Calculated properties

With r²SCAN+rVV10, we obtain for SnNTe (P21/c) an EFG tensor eigenvalue Vzz for Sn of -5.64 ×10²¹ V/m², a Sn-site field-gradient asymmetry parameter of 0.04, an EFG tensor eigenvalue Vzz for N of -11.3 ×10²¹ V/m², a N-site field-gradient asymmetry parameter of 0.02, a magnitude of the N quadrupole coupling constant of 5.59 MHz and a highest nuclear quadrupole resonance frequency of nitrogen of 4.22 MHz. With r2SCAN, we obtain for Rh5GaAl4 (P4/mmm) an EFG tensor eigenvalue Vzz for Ga of -0.85 ×10²¹ V/m², a Ga-site field-gradient asymmetry parameter of 0.00, a magnitude of the Ga quadrupole coupling constant of 3.51 MHz and a highest nuclear quadrupole resonance frequency of gallium of 1.76 MHz. With r2SCAN, we obtain for LaSn (Cmcm) an EFG tensor eigenvalue Vzz for La of 3.05 ×10²¹ V/m², a La-site field-gradient asymmetry parameter of 0.91, a magnitude of the La quadrupole coupling constant of 15.2 MHz, a highest nuclear quadrupole resonance frequency of lanthanum of 2.97 MHz, an EFG tensor eigenvalue Vzz for Sn of -15.3 ×10²¹ V/m² and a Sn-site field-gradient asymmetry parameter of 0.18. With r2SCAN, we obtain for Na4Ga3Ge3O12Br (P-43n) an EFG tensor eigenvalue Vzz for Na of 0.09 ×10²¹ V/m², a Na-site field-gradient asymmetry parameter of 0.00, a magnitude of the Na quadrupole coupling constant of 0.225 MHz, a highest nuclear quadrupole resonance frequency of sodium of 0.113 MHz, an EFG tensor eigenvalue Vzz for Ga of -0.32 ×10²¹ V/m² and a Ga-site field-gradient asymmetry parameter of 0.00. Calculations on TiTeSe (P21/m) with r²SCAN+rVV10 yield an EFG tensor eigenvalue Vzz for Se of 3.64 ×10²¹ V/m² and a Se-site field-gradient asymmetry parameter of 0.79. Calculations on Pd3Ag2Ga (Cmmm) with r2SCAN yield an EFG tensor eigenvalue Vzz for Ga of -2.37 ×10²¹ V/m², a Ga-site field-gradient asymmetry parameter of 0.14, a magnitude of the Ga quadrupole coupling constant of 9.79 MHz and a highest nuclear quadrupole resonance frequency of gallium of 4.91 MHz. With r²SCAN+U, we obtain for Mn2GaCr3O8 (R-3m) an EFG tensor eigenvalue Vzz for Mn of 0.25 ×10²¹ V/m², a Mn-site field-gradient asymmetry parameter of 0.00, a magnitude of the Mn quadrupole coupling constant of 1.97 MHz, a highest nuclear quadrupole resonance frequency of manganese of 0.591 MHz, an EFG tensor eigenvalue Vzz for Ga of -2.68 ×10²¹ V/m² and a Ga-site field-gradient asymmetry parameter of 0.00. With r²SCAN+rVV10, we obtain for K2InCl3 (Pmmn) an EFG tensor eigenvalue Vzz for K of 0.79 ×10²¹ V/m², a K-site field-gradient asymmetry parameter of 0.85, a magnitude of the K quadrupole coupling constant of 1.15 MHz, a highest nuclear quadrupole resonance frequency of potassium of 0.640 MHz, an EFG tensor eigenvalue Vzz for In of -8.76 ×10²¹ V/m² and an In-site field-gradient asymmetry parameter of 0.06. With r²SCAN+U, we obtain for Ba2TaMoO6 (Fm-3m) an EFG tensor eigenvalue Vzz for Ba of -0.018 ×10²¹ V/m², a Ba-site field-gradient asymmetry parameter of 0.00, a magnitude of the Ba quadrupole coupling constant of 0.104 MHz, a highest nuclear quadrupole resonance frequency of barium of 0.052 MHz, an EFG tensor eigenvalue Vzz for Ta of -0.14 ×10²¹ V/m² and a Ta-site field-gradient asymmetry parameter of 0.00. With r2SCAN, we obtain for Na2S4O6·2H2O (C2) an EFG tensor eigenvalue Vzz for Na of -0.62 ×10²¹ V/m², a Na-site field-gradient asymmetry parameter of 0.43, a magnitude of the Na quadrupole coupling constant of 1.56 MHz and a highest nuclear quadrupole resonance frequency of sodium of 0.804 MHz. With r²SCAN+rVV10, we obtain for TaV2Te6 (C2/m) an EFG tensor eigenvalue Vzz for Ta of -19.9 ×10²¹ V/m², a Ta-site field-gradient asymmetry parameter of 0.18, a magnitude of the Ta quadrupole coupling constant of 1529 MHz, a highest nuclear quadrupole resonance frequency of tantalum of 327 MHz, an EFG tensor eigenvalue Vzz for V of 3.92 ×10²¹ V/m² and a V-site field-gradient asymmetry parameter of 0.55. With r2SCAN, we obtain for TiAgB (P-3m1) an EFG tensor eigenvalue Vzz for Ti of 2.69 ×10²¹ V/m², a Ti-site field-gradient asymmetry parameter of 0.00, a magnitude of the Ti quadrupole coupling constant of 16.1 MHz, a highest nuclear quadrupole resonance frequency of titanium of 3.45 MHz, an EFG tensor eigenvalue Vzz for Ag of 0.78 ×10²¹ V/m² and an Ag-site field-gradient asymmetry parameter of 0.00. Calculations on Pa2Br8F (Immm) with r²SCAN+rVV10 yield an EFG tensor eigenvalue Vzz for F of 6.22 ×10²¹ V/m² and a F-site field-gradient asymmetry parameter of 0.46. With r2SCAN, we obtain for LiBaScF6 (P-31c) an EFG tensor eigenvalue Vzz for Li of -0.049 ×10²¹ V/m², a Li-site field-gradient asymmetry parameter of 0.00, a magnitude of the Li quadrupole coupling constant of 0.047 MHz, a highest nuclear quadrupole resonance frequency of lithium of 0.024 MHz, an EFG tensor eigenvalue Vzz for Ba of -6.83 ×10²¹ V/m² and a Ba-site field-gradient asymmetry parameter of 0.00. Calculations on Ti2Fe2Ru2GaAl (P-4m2) with r2SCAN yield an EFG tensor eigenvalue Vzz for Ga of 0.90 ×10²¹ V/m², a Ga-site field-gradient asymmetry parameter of 0.00, a magnitude of the Ga quadrupole coupling constant of 3.72 MHz, a highest nuclear quadrupole resonance frequency of gallium of 1.86 MHz, an EFG tensor eigenvalue Vzz for Al of -0.17 ×10²¹ V/m² and an Al-site field-gradient asymmetry parameter of 0.98. Calculations on KP3O8 (P-3) with r2SCAN yield an EFG tensor eigenvalue Vzz for K of 2.42 ×10²¹ V/m², a K-site field-gradient asymmetry parameter of 0.00, a magnitude of the K quadrupole coupling constant of 3.53 MHz and a highest nuclear quadrupole resonance frequency of potassium of 1.76 MHz. With r²SCAN+rVV10, we obtain for Fr2AsCl5 (I4mm) an EFG tensor eigenvalue Vzz for Fr of 7.97 ×10²¹ V/m², a Fr-site field-gradient asymmetry parameter of 0.35, an EFG tensor eigenvalue Vzz for As of -7.97 ×10²¹ V/m², an As-site field-gradient asymmetry parameter of 0.00, a magnitude of the As quadrupole coupling constant of 59.9 MHz and a highest nuclear quadrupole resonance frequency of arsenic of 30.0 MHz. Calculations on YMg7 (P-6m2) with r2SCAN yield an EFG tensor eigenvalue Vzz for Y of 4.48 ×10²¹ V/m² and an Y-site field-gradient asymmetry parameter of 0.00. With r²SCAN+rVV10, we obtain for Rb5SrNbAs4 (Cc) an EFG tensor eigenvalue Vzz for Sr of -6.12 ×10²¹ V/m², a Sr-site field-gradient asymmetry parameter of 0.67, a magnitude of the Sr quadrupole coupling constant of 45.1 MHz, a highest nuclear quadrupole resonance frequency of strontium of 7.24 MHz, an EFG tensor eigenvalue Vzz for Nb of 1.39 ×10²¹ V/m² and a Nb-site field-gradient asymmetry parameter of 0.87. Calculations on MgCoF6 (P-31c) with r²SCAN+U yield an EFG tensor eigenvalue Vzz for Mg of -0.44 ×10²¹ V/m², a Mg-site field-gradient asymmetry parameter of 0.00, a magnitude of the Mg quadrupole coupling constant of 2.11 MHz, a highest nuclear quadrupole resonance frequency of magnesium of 0.633 MHz, an EFG tensor eigenvalue Vzz for Co of 14.1 ×10²¹ V/m² and a Co-site field-gradient asymmetry parameter of 0.00. With r2SCAN, we obtain for SrCa2GaO (P4/mmm) an EFG tensor eigenvalue Vzz for Sr of -2.71 ×10²¹ V/m², a Sr-site field-gradient asymmetry parameter of 0.00, a magnitude of the Sr quadrupole coupling constant of 20.0 MHz, a highest nuclear quadrupole resonance frequency of strontium of 3.34 MHz, an EFG tensor eigenvalue Vzz for Ca of -4.58 ×10²¹ V/m² and a Ca-site field-gradient asymmetry parameter of 0.17. With r²SCAN+rVV10, we obtain for Ba4BiSe2 (I41/amd) an EFG tensor eigenvalue Vzz for Ba of -2.20 ×10²¹ V/m², a Ba-site field-gradient asymmetry parameter of 0.49, a magnitude of the Ba quadrupole coupling constant of 12.6 MHz, a highest nuclear quadrupole resonance frequency of barium of 6.54 MHz, an EFG tensor eigenvalue Vzz for Bi of 4.38 ×10²¹ V/m² and a Bi-site field-gradient asymmetry parameter of 0.00. Calculations on Ba2CaF8 (Cm) with r2SCAN yield an EFG tensor eigenvalue Vzz for Ba of 4.57 ×10²¹ V/m², a Ba-site field-gradient asymmetry parameter of 0.29, a magnitude of the Ba quadrupole coupling constant of 26.1 MHz, a highest nuclear quadrupole resonance frequency of barium of 13.2 MHz, an EFG tensor eigenvalue Vzz for Ca of 2.45 ×10²¹ V/m² and a Ca-site field-gradient asymmetry parameter of 0.63. With r2SCAN, we obtain for Sc4NiGa (P21/m) an EFG tensor eigenvalue Vzz for Ni of 6.63 ×10²¹ V/m², a Ni-site field-gradient asymmetry parameter of 0.64, a magnitude of the Ni quadrupole coupling constant of 26.0 MHz, a highest nuclear quadrupole resonance frequency of nickel of 13.9 MHz, an EFG tensor eigenvalue Vzz for Ga of 3.43 ×10²¹ V/m² and a Ga-site field-gradient asymmetry parameter of 0.46. Calculations on Sm8CoGa3 (P63mc) with r2SCAN yield an EFG tensor eigenvalue Vzz for Co of 1.80 ×10²¹ V/m², a Co-site field-gradient asymmetry parameter of 0.00, a magnitude of the Co quadrupole coupling constant of 18.3 MHz, a highest nuclear quadrupole resonance frequency of cobalt of 3.93 MHz, an EFG tensor eigenvalue Vzz for Ga of 3.06 ×10²¹ V/m² and a Ga-site field-gradient asymmetry parameter of 0.88. With r²SCAN+rVV10, we obtain for C2H5N4Cl (P21) an EFG tensor eigenvalue Vzz for Cl of 1.87 ×10²¹ V/m², a Cl-site field-gradient asymmetry parameter of 0.20, a magnitude of the Cl quadrupole coupling constant of 3.70 MHz and a highest nuclear quadrupole resonance frequency of chlorine of 1.86 MHz. Calculations on rhombohedral iron(III) sulfate with r²SCAN+U yield an EFG tensor eigenvalue Vzz for S of 0.97 ×10²¹ V/m², a S-site field-gradient asymmetry parameter of 0.73, a magnitude of the S quadrupole coupling constant of 1.63 MHz and a highest nuclear quadrupole resonance frequency of sulfur of 0.886 MHz. Calculations on K2Hg2(SO3)Cl4 (P21/m) with r2SCAN yield an EFG tensor eigenvalue Vzz for S of -2.82 ×10²¹ V/m², a S-site field-gradient asymmetry parameter of 0.26, a magnitude of the S quadrupole coupling constant of 4.74 MHz and a highest nuclear quadrupole resonance frequency of sulfur of 2.40 MHz. With r2SCAN, we obtain for LaMgRh2Si2 (P-3m1) an EFG tensor eigenvalue Vzz for La of -0.15 ×10²¹ V/m², a La-site field-gradient asymmetry parameter of 0.00, a magnitude of the La quadrupole coupling constant of 0.768 MHz, a highest nuclear quadrupole resonance frequency of lanthanum of 0.165 MHz, an EFG tensor eigenvalue Vzz for Mg of 2.36 ×10²¹ V/m² and a Mg-site field-gradient asymmetry parameter of 0.00. Calculations on Fe2AuAl (I4/mmm) with r2SCAN yield an EFG tensor eigenvalue Vzz for Fe of 3.78 ×10²¹ V/m², a Fe-site field-gradient asymmetry parameter of 0.00, an EFG tensor eigenvalue Vzz for Al of -0.66 ×10²¹ V/m², an Al-site field-gradient asymmetry parameter of 0.00, a magnitude of the Al quadrupole coupling constant of 2.33 MHz and a highest nuclear quadrupole resonance frequency of aluminum of 0.698 MHz. Calculations on TaNiRh2 (P4/mmm) with r2SCAN yield an EFG tensor eigenvalue Vzz for Ta of -2.43 ×10²¹ V/m², a Ta-site field-gradient asymmetry parameter of 0.00, a magnitude of the Ta quadrupole coupling constant of 186 MHz, a highest nuclear quadrupole resonance frequency of tantalum of 40.0 MHz, an EFG tensor eigenvalue Vzz for Ni of -1.29 ×10²¹ V/m² and a Ni-site field-gradient asymmetry parameter of 0.00. Calculations on BaAgSb (I41md) with r²SCAN+rVV10 yield an EFG tensor eigenvalue Vzz for Ba of -4.91 ×10²¹ V/m², a Ba-site field-gradient asymmetry parameter of 0.66, a magnitude of the Ba quadrupole coupling constant of 28.0 MHz, a highest nuclear quadrupole resonance frequency of barium of 15.0 MHz, an EFG tensor eigenvalue Vzz for Ag of 19.4 ×10²¹ V/m² and an Ag-site field-gradient asymmetry parameter of 0.01.